{"compound": "interstitial hydrogen near the interfaces of a HfO2/SiO2 bilayer dielectric on Si(110)", "system": "2.7 Å into the amorphous SiO2 from interface 3, the second interface of SiO2 with HfO2, bonded to 1 O at charge +1, bonded to 2 Hf at charge -1", "method": "hybrid DFT (HSE06)", "remark": "one site in one model; one charge is only metastable; its depth differs with its charge; this method missed its lab check", "transition level above valence band of Si (0/-1) [eV]": -1.50, "transition level below conduction band of Si (0/-1) [eV]": 2.63, "transition level above valence band of amorphous HfO2 (0/-1) [eV]": 1.09, "transition level below conduction band of amorphous HfO2 (0/-1) [eV]": 4.47, "transition level above valence band of amorphous SiO2 (0/-1) [eV]": 1.92, "transition level below conduction band of amorphous SiO2 (0/-1) [eV]": 5.56}
{"compound": "silicon dangling bond back-bonded to three oxygen atoms near the interface of SiO2 with Si(110)", "system": "distance from interface 2 into the amorphous SiO2: 4.3 Å", "method": "HISS", "remark": "one site in one model; the same calculation in HSE06 missed its lab check", "transition level above valence band of Si (+1/0) [eV]": 1.08}
{"compound": "an O vacancy near the interface of Si4O5N2 on Si(001)", "system": "2.8 Å into the amorphous Si4O5N2 from interface 1, at a site bonded to 2 Si", "method": "TASK", "remark": "one site in one model; one charge is only metastable; includes a wider rearrangement of the stack; not converged with the cell's size; the same calculation in HSE06 missed its lab check", "transition level above valence band of Si (+2/0) [eV]": -0.89, "transition level above valence band of Si (+1/0) [eV]": -1.08}
{"compound": "an N vacancy near the interface of Si2N2O on Si(001)", "system": "0.4 Å into the Si from interface 2, at a site bonded to 3 Si", "method": "HISS", "remark": "one site in one model; a metastable level in HSE06; the same calculation in HSE06 missed its lab check", "transition level above valence band of Si (0/-1) [eV]": 1.35}